Simulation summary

Q: What does SCAN give for Ga3AsSb2 (space group P3m1) (remark: doubtful)?
A: The density of states within about 0.2 eV of the Fermi energy is 0.034 states/eV per atom.

Task: estimate the r2SCAN+D3(BJ) result for rock-salt SnSb (space group Fm-3m).
Answer: density of states within about 0.2 eV of the Fermi energy 0.363 states/eV per atom, mean magnitude of the group velocity on the Fermi surface 14.97 10⁵ m/s, Hill shear modulus 31.87 GPa, polycrystalline Young's modulus (Hill) 81.65 GPa, elastic constant C11 144.7 GPa and elastic constant C12 20.83 GPa

Q: What does MS2 give for CdPbSi (space group P6_3/mmc) (remark: doubtful)?
A: The density of states within about 0.2 eV of the Fermi energy is 0.464 states/eV per atom.

Q: What does optB88-vdW give for RuB2 (space group Pmmn) (+2% uniaxial strain along [001])?
A: The density of states within about 0.2 eV of the Fermi energy is 0.229 states/eV per atom, the strain energy per atom is 6.628 meV per atom and the uniaxial stress (tension positive) is 11.27 GPa.

Task: estimate the LDA (VWN) result for RuPdNi2Ge4 (space group Pm).
Answer: density of states within about 0.2 eV of the Fermi energy 0.329 states/eV per atom

Task: estimate the PBEsol result for IrNiGeSi (space group Pm).
Answer: density of states within about 0.2 eV of the Fermi energy 0.355 states/eV per atom

Q: What does PBEsol give for D022 TaAl3?
A: The density of states within about 0.2 eV of the Fermi energy is 0.156 states/eV per atom and the mean magnitude of the group velocity on the Fermi surface is 3.449 10⁵ m/s.

Q: What does r2SCAN give for HfZrN2 (space group P4/mmm) (+2% [100] uniaxial strain, lateral dimensions fixed)?
A: The density of states within about 0.2 eV of the Fermi energy is 0.309 states/eV per atom, the mean magnitude of the group velocity on the Fermi surface is 10.14 10⁵ m/s, the strain energy per atom is 6.486 meV per atom and the uniaxial stress (tension positive) is 8.961 GPa.

Task: estimate the rev-vdW-DF2 result for delta′-LiAl3 (space group Pm-3m).
Answer: density of states within about 0.2 eV of the Fermi energy 0.314 states/eV per atom and mean magnitude of the group velocity on the Fermi surface 12.00 10⁵ m/s

Task: estimate the PBEsol result for a two-dimensional crystal of Re2S3Se.
Answer: density of states within about 0.2 eV of the Fermi energy 0.251 states/eV per atom and average in-plane Young's modulus Y_2D 113.8 N/m

Task: estimate the WC result for BiTe (space group R-3m) (+1% biaxial strain in the (0001) plane).
Answer: density of states within about 0.2 eV of the Fermi energy 0.650 states/eV per atom

Task: estimate the PBEsol result for AgIn3 (space group I4/mmm) (-1% biaxial strain in the (001) plane).
Answer: density of states within about 0.2 eV of the Fermi energy 0.411 states/eV per atom, mean magnitude of the group velocity on the Fermi surface 12.64 10⁵ m/s, strain energy per atom 1.908 meV per atom and direction-averaged in-plane stress σ_ip (positive for tension) -1.031 GPa

Task: estimate the PBEsol result for Fe2CoNi (space group P4/mmm).
Answer: density of states within about 0.2 eV of the Fermi energy 1.178 states/eV per atom, mean magnitude of the group velocity on the Fermi surface 2.336 10⁵ m/s, spin polarization around the Fermi energy -75.97 % and maximum site-projected spin moment 2.661 Bohr magnetons

Q: What does PBE give for Au5Sn (space group R32) (-2.25% biaxial strain in the (0001) plane)?
A: The density of states within about 0.2 eV of the Fermi energy is 0.262 states/eV per atom and the direction-averaged in-plane stress σ_ip (positive for tension) is -4.197 GPa.

Task: estimate the PBEsol result for Pb3Pt2S4Se (space group Cm).
Answer: density of states within about 0.2 eV of the Fermi energy 0.385 states/eV per atom

Task: estimate the PBE result for CoCu (space group P3m1) (+0.75% biaxial strain in the (0001) plane).
Answer: density of states within about 0.2 eV of the Fermi energy 0.705 states/eV per atom, spin polarization around the Fermi energy -53.51 %, maximum site-projected spin moment 1.654 Bohr magnetons, strain energy per atom 1.410 meV per atom and direction-averaged in-plane stress σ_ip (positive for tension) 2.703 GPa

Task: estimate the PBE result for ZrWN2 (space group P4/mmm).
Answer: density of states within about 0.2 eV of the Fermi energy 0.533 states/eV per atom and mean magnitude of the group velocity on the Fermi surface 5.947 10⁵ m/s

Task: estimate the WC result for Li2LaCd (space group Fm-3m).
Answer: density of states within about 0.2 eV of the Fermi energy 1.160 states/eV per atom and mean magnitude of the group velocity on the Fermi surface 2.618 10⁵ m/s

Task: estimate the PBEsol result for TiVFe2 (space group P4/mmm).
Answer: density of states within about 0.2 eV of the Fermi energy 0.941 states/eV per atom, mean magnitude of the group velocity on the Fermi surface 2.492 10⁵ m/s, spin polarization around the Fermi energy 58.54 % and maximum site-projected spin moment 0.512 Bohr magnetons

Task: estimate the PBE+D3(BJ) result for TiSeS (space group P-3m1).
Answer: density of states within about 0.2 eV of the Fermi energy 0.275 states/eV per atom

Task: estimate the r2SCAN result for simple cubic Sb.
Answer: density of states within about 0.2 eV of the Fermi energy 0.458 states/eV per atom and mean magnitude of the group velocity on the Fermi surface 16.59 10⁵ m/s

Q: What does LDA give for Ti2Sn (space group P6_3/mmc) (remark: doubtful)?
A: The density of states within about 0.2 eV of the Fermi energy is 0.636 states/eV per atom.

Q: What does PW91 give for MoReSe4 (space group P-6m2) (on the lattice of MoReS4)?
A: The density of states within about 0.2 eV of the Fermi energy is 0.458 states/eV per atom.

Q: What does PBEsol give for Co3NiSi4 (space group R3) (+1.5% equibiaxial strain in (0001))?
A: The density of states within about 0.2 eV of the Fermi energy is 0.391 states/eV per atom, the strain energy per atom is 6.190 meV per atom and the direction-averaged in-plane stress σ_ip (positive for tension) is 6.183 GPa.

Q: What does LDA give for Ti4C3N (space group Pm-3m)?
A: The density of states within about 0.2 eV of the Fermi energy is 0.223 states/eV per atom, the Hill shear modulus is 215.9 GPa, the polycrystalline Young's modulus (Hill) is 520.7 GPa, the elastic constant C11 is 624.8 GPa, the elastic constant C12 is 130.6 GPa and the elastic constant C44 is 197.2 GPa.

Task: estimate the TPSS result for TiMoCSi (space group R3m) (applied [11-20]–[1-100] shear of +3.6%).
Answer: density of states within about 0.2 eV of the Fermi energy 0.756 states/eV per atom and mean magnitude of the group velocity on the Fermi surface 3.391 10⁵ m/s

Task: estimate the PBE+D3(BJ) result for CuMg4As3 (space group P-6m2).
Answer: density of states within about 0.2 eV of the Fermi energy 0.159 states/eV per atom

Q: What does PBE give for HfSiS (space group P4/nmm) (lattice fixed to that of HfSiSe) (remark: doubtful)?
A: The density of states within about 0.2 eV of the Fermi energy is 0.128 states/eV per atom.

Q: What does PBEsol give for WNi (space group P4/mmm) (-0.8% equibiaxial strain in (001))?
A: The density of states within about 0.2 eV of the Fermi energy is 0.928 states/eV per atom, the mean magnitude of the group velocity on the Fermi surface is 4.258 10⁵ m/s, the strain energy per atom is 2.225 meV per atom and the direction-averaged in-plane stress σ_ip (positive for tension) is -3.018 GPa.

Q: What does PBE give for CdSnSSe (space group P4/mmm)?
A: The density of states within about 0.2 eV of the Fermi energy is 0.183 states/eV per atom and the mean magnitude of the group velocity on the Fermi surface is 7.235 10⁵ m/s.

Task: estimate the PBEsol result for Ag3Zn3CdSn (space group Pmm2) (-1.6% biaxial strain in the (100) plane) (remark: doubtful: the k-mesh, or the interpolation on it, may be too coarse).
Answer: density of states within about 0.2 eV of the Fermi energy 0.313 states/eV per atom

Q: What does PBE give for Mn (space group Im-3m) (remark: not the ground state)?
A: The density of states within about 0.2 eV of the Fermi energy is 2.055 states/eV per atom, the mean magnitude of the group velocity on the Fermi surface is 2.605 10⁵ m/s, the spin polarization around the Fermi energy is 53.41 %, the Hill shear modulus is 57.53 GPa, the polycrystalline Young's modulus (Hill) is 160.1 GPa and the elastic constant C11 is 261.8 GPa.
When Mn (I-43m) is measured, the shear modulus is 80 GPa and the Young's modulus is 195 GPa.